We ran MS-PBEl on CHf3SiTa [Aem2] and found that its density of states within about 0.4 eV of the Fermi level is 0.415 states/eV per atom.
When the (11-20) surface of ZrCuSn [P63mc] (6.6 Å film) is calculated with HISS, the calculated band gap is 0.00 eV.